With r2SCAN+rVV10, we obtain for the band of the antisymmetric C-H stretch of CH3 bonded to N (the lower in wavenumber of 2 such; 5 modes per cell) at the reacting site after the step Hf-O-H* + Zr(NMe2)4 → Hf-O-Zr(NMe2)3* + HNMe2 (earlier: HfCl4 binds at O-H and loses Cl as HCl, then H2O replaces the grafted group's Cl with OH, releasing HCl (three times)) on α-cristobalite SiO2(101) with 4.9 single silanols per nm² (1.6 nm² cell) (remark: such values missed their lab check in r2SCAN+rVV10; the product may have lower forms) a harmonic wavenumber (intensity-weighted mean) of 2975 cm-1, an anharmonic wavenumber (Morse estimate) of 2843 cm-1 and a harmonic wavenumber with D in place of H of 2202 cm-1.